a mean-field microkinetic model on rev-vdW-DF2 (worse than guessing on published processes) predicts that thermal ALD of PtSi on Si-terminated PtSi(011) (axes b < a < c) from Pt(CH3)2(cod), then SiCl4, then H2 (doses: 10 Pa for 2 s then 100 Pa for 10 s then 100 Pa for 10 s, with 5 s purges, cod: 1,5-cyclooctadiene) (remark: this model missed its lab check; growth from the precursor alone may be false; the model has no sink for the precursor's carbon, so any that stays limits growth; some by-products' volatility is assumed; no growth of PtSi, with solid C favoured; that may be false, as this functional puts deposition too far uphill) has a net GPC (Pt, 200 °C) of 0.00 atoms/nm², a net GPC (Si, 200 °C) of 0.00 atoms/nm², a net GPC (Pt, 300 °C) of 0.00 atoms/nm² and a net GPC (Si, 300 °C) of 0.00 atoms/nm².